First-principles data

Ge at the Σ13 (320)[001] STGB in fcc Cu, 1 solute atom per 0.69 nm² / PBEsol (remark: the same calculation in r2SCAN missed its lab check) / segregation energy from a substitutional site in bulk Cu (negative if bound) (most stable site): -0.25 eV